DFT results

A defect pair of lanthanum incorporated on the hafnium sublattice and zirconium incorporated on the hafnium sublattice in monoclinic HfO<sub>2</sub> (0 charge state, S = 1/2, symmetry close to C1) was studied in DD-PBE0 on HSE06 geometries, where its net unpaired spin on all hafnium atoms combined equals -0.03 electrons, its net unpaired spin on all lanthanum atoms combined equals 0.02 electrons, its net unpaired spin on all oxygen atoms combined equals 1.00 electrons and its net unpaired spin on all zirconium atoms combined equals 0.00 electrons.